DFT results

When a neutral V-on-Ge antisite in VGe3 in Pm-3n (32-atom cell, V-rich) is calculated with PBE (remark: doubtful), the ΔE_f is -0.41 eV.
When neutral Vac_O (site 2 of 6) in MgZnO2 in #8 (36-site supercell, all Δμ = 0 relative to the elemental phases) is calculated with PBEsol, the ΔE_f is 5.41 eV.
We ran MACE-MPA-0 (machine-learned potential) on neutral Vac_Ni (site 2 of 2) in Ni6GaSn in #187 (24-site supercell, all Δμ = 0 relative to the elemental phases) and found that its ΔE_f is 0.88 eV.
When a neutral N vacancy (next to 2 Ge and 2 Si) in GeSi2N4 in Imma (28-atom cell, from the pure elements) is calculated with PBEsol, the ΔE_f is 4.01 eV.
When neutral Pb_Te (3-fold site) in rucklidgeite (PbBi2Te4) (28-site supercell, all Δμ = 0 relative to the elemental phases) is calculated with r²SCAN+rVV10 (remark: doubtful: it includes the strain energy of another functional's geometry), the ΔE_f is 1.40 eV.
When neutral Pt_i in Pt4GeSi3 in #26 (32-site supercell, all Δμ = 0 relative to the elemental phases) is calculated with SevenNet-0 (machine-learned potential), the ΔE_f is 0.65 eV.
When a neutral In-on-Se antisite (site 2 of 2) in gamma-InSe in R3m (28-atom cell, In-rich) is calculated with PET-MAD-S 1.6+D3(BJ) (machine-learned potential), the ΔE_f is 1.70 eV.
When neutral Vac_O (site 4 of 8) in Al2TaNbO8 in #8 (36-site supercell, all Δμ = 0 relative to the elemental phases) is calculated with SevenNet-0 (machine-learned potential), the ΔE_f is 5.70 eV.
We ran PBE+D3(BJ) on neutral Vac_Se (site 3 of 7) in Al8Se7S in #8 (32-site supercell, all Δμ = 0 relative to the elemental phases) and found that its ΔE_f is 3.33 eV.
We ran rSCAN on a neutral Al vacancy (site 1 of 2) in ScGaAl2O6 in R3 (40-atom cell, from the pure elements) (remark: doubtful: it includes the strain energy of another functional's geometry) and found that its ΔE_f is 12.95 eV.
When neutral Vac_O (site 3 of 3) in Li2AgAl3O6 in #12 (36-site supercell, all Δμ = 0 relative to the elemental phases) is calculated with SevenNet-l3i5 (machine-learned potential), the ΔE_f is 7.24 eV.
When neutral Ni_In in Ni3InBi in #187 (30-site supercell, all Δμ = 0 relative to the elemental phases) is calculated with LDA (remark: doubtful: it includes the strain energy of another functional's geometry), the ΔE_f is 2.74 eV.
We ran SevenNet-l3i5 (machine-learned potential) on neutral Vac_O (site 1 of 3) in HfZr3O8 in #71 (24-site supercell, all Δμ = 0 relative to the elemental phases) and found that its ΔE_f is 6.54 eV.
When neutral Vac_Ge (site 3 of 3) in Si2CGe in #8 (36-site supercell, all Δμ = 0 relative to the elemental phases) is calculated with PBE+D3(BJ) (remark: doubtful: it includes the strain energy of another functional's geometry), the ΔE_f is 0.74 eV.
We ran TPSS on a neutral As-on-Nb antisite (site 2 of 2) in NbMoAs2 in P-3m1 (32-atom cell, from the pure elements) (remark: doubtful: it includes the strain energy of another functional's geometry) and found that its ΔE_f is 3.62 eV.
We ran PBEsol on neutral Se_Ni in mäkinenite (NiSe) (Se-rich limit, 30-atom supercell) and found that its ΔE_f is 1.77 eV.
We ran PBE on neutral Vac_Zr in ZrTa2C3 in #71 (30-site supercell, all Δμ = 0 relative to the elemental phases) and found that its ΔE_f is 5.30 eV.
We ran PBEsol on neutral Vac_Ga in GaScO3 in #155 (40-site supercell, all Δμ = 0 relative to the elemental phases) and found that its ΔE_f is 9.26 eV.
We ran r2SCAN on neutral Vac_Cl in InCl in #63 (In-rich limit, 24-atom supercell) and found that its ΔE_f is 1.31 eV.
We ran revPBE+D3(BJ) on neutral Vac_Au (2-fold site) in mixed-valence perovskite CsAuBr3 (30-site supercell, all Δμ = 0 relative to the elemental phases) (remark: doubtful: it includes the strain energy of another functional's geometry) and found that its ΔE_f is 0.92 eV.
When neutral Na_i in NaLaNi4Si2 in #187 (32-site supercell, all Δμ = 0 relative to the elemental phases) is calculated with MACE-MPA-0 (machine-learned potential), the ΔE_f is -0.14 eV.
When neutral Al_Li in α-LiAlO2 in #166 (64-site supercell, all Δμ = 0 relative to the elemental phases) is calculated with LDA (remark: doubtful: it includes the strain energy of another functional's geometry), the ΔE_f is 5.92 eV.
When neutral Vac_O (site 2 of 3) in Ga2O3 in #2 (Ga-rich limit, 30-atom supercell) is calculated with PW91 (remark: doubtful: it includes the strain energy of another functional's geometry), the ΔE_f is 1.33 eV.
When a neutral Fe vacancy in Fe2O3 in R-3c (40-atom cell, O-rich) is calculated with PBEsol, the ΔE_f is -1.85 eV.
When neutral Vac_Ti in B3 TiC (Ti-rich limit, 32-atom supercell) is calculated with PBE (remark: doubtful: it includes the strain energy of another functional's geometry), the ΔE_f is 8.11 eV.
When a neutral As vacancy (site 5 of 6) in InGa2Al3As6 in Pm (24-atom cell, from the pure elements) is calculated with MACE-MPA-0+D3(BJ) (machine-learned potential), the ΔE_f is 1.99 eV.
We ran LDA on neutral Vac_O in CdAs2O6 in #162 (27-site supercell, all Δμ = 0 relative to the elemental phases) (remark: doubtful: it includes the strain energy of another functional's geometry) and found that its ΔE_f is 4.02 eV.
We ran vdW-DF-cx on a neutral As vacancy (8-fold site) in ZrAs2 in Pnma (24-atom cell, Zr-rich) (remark: doubtful: it includes the strain energy of another functional's geometry) and found that its ΔE_f is -0.03 eV.
When neutral Vac_Nb in Nb in #139 (biaxially strained by +1.5% in the (001) plane, supercell of 32 atoms, pure-element chemical potentials) is calculated with PET-OMat-S (machine-learned potential), the ΔE_f is 2.64 eV. When Nb (bcc, Im-3m) is measured, the vacancy formation energy is 2.75 eV.
We ran r2SCAN on neutral Se_Sb (next to 3 Se and 3 Te) in BiSb3Se3Te3 in #1 (30-site supercell, all Δμ = 0 relative to the elemental phases) (remark: doubtful: it includes the strain energy of another functional's geometry) and found that its ΔE_f is 1.36 eV.
We ran r2SCAN on a neutral As vacancy in gray As in R-3m (32-atom cell, from the pure elements) (remark: doubtful: it includes the strain energy of another functional's geometry) and found that its ΔE_f is 1.40 eV.
We ran PBE on neutral C_B (next to 5 B and 1 C) in boron carbide (B13C2) (C-rich limit, 30-atom supercell) and found that its ΔE_f is 0.04 eV.